DFT results

compound, system, method, remark, activation barrier [eV], reverse barrier (from the adsorbed products) [eV]
amorphous SiO2 with 4.1 OH per nm², "reaction O-H* + O-SiHMe2* → (O)2SiMe2* + H2 (later ligand exchange; following O-H* + SiH2Me2 → O-SiHMe2* + H2; the grafted Si is bonded to one O of the surface), 1.45 nm² cell", ωB97M-V//r²SCAN+rVV10, r2SCAN+rVV10 missed its lab check on barriers; one patch of a glass that a learned potential made, 1.82, 2.49